Computed values

Q: What does HSE give for KNa<sub>2</sub>Sb (Fm-3m)?
A: The calculated minimum direct band gap is 1.41 eV.
Measurements on KNa2Sb (Fm-3m) find a band gap of 1.0 eV.

Task: estimate the r²SCAN result for Ge<sub>2</sub>Te<sub>3</sub> (P-1).
Answer: density 4.70 g/cc, formation energy ΔE<sub>cp</sub> relative to the most competing phases 14 meV/atom and energy of cohesion 2.96 eV atom⁻¹

Task: estimate the r²SCAN result for a (101)-oriented BaAg<sub>2</sub>Sn<sub>2</sub> surface (I4/mmm).
Answer: γ<sub>surf</sub> 0.70 J m⁻²

Q: What does r²SCAN give for a (110)-oriented Hf<sub>3</sub>Zr<sub>2</sub>Si<sub>4</sub> surface (P2<sub>1</sub>/c)?
A: The γ<sub>surf</sub> is 2.10 J m⁻².

Q: What does HSE give for ScGaN<sub>2</sub> (Pmc2<sub>1</sub>)?
A: The lattice thermal conductivity κ<sub>a</sub> at 300 K (Boltzmann transport, HSE06 hybrid functional) is 50.46 W/(m·K), the HSE06 phonon thermal conductivity in the b direction at 300 K from Boltzmann transport theory is 37.05 W/(m·K), the lattice thermal conductivity along the c axis at 300 K (BTE, HSE06) is 49.89 W/(m·K), the phonon MFP at 50% of cumulative κ<sub>L</sub> at 300 K from the HSE06 Boltzmann transport equation is 109.8 nm, the Tr(κ<sub>L</sub>)/3 of the isotope-pure crystal at 300 K from the phonon Boltzmann equation with HSE06 is 46.81 W/(m·K) and the four-phonon scattering fraction for heat-carrying phonons at 300 K (BTE, HSE06) is 3.1 %.

Task: estimate the r2SCAN+U result for Ti<sub>2</sub>WO<sub>6</sub> (P-31m).
Answer: modulus of rigidity 117 GPa and Young's modulus 301 GPa

Q: What does r2SCAN, harmonic give for KPt<sub>4</sub>Ge<sub>2</sub> (P4<sub>2</sub>/mnm)?
A: The one-dimensional root-mean-square displacement of germanium at 298 K from r2SCAN is 0.0779 Å.

Q: What does r2SCAN's bands fitted to HSE06's (with spin-orbit coupling) give for Na<sub>5</sub>SiAs<sub>3</sub> (P2<sub>1</sub>/c)?
A: The energy gap E<sub>g</sub> of the band structure used, at the HSE06+SOC level is 1.56 eV.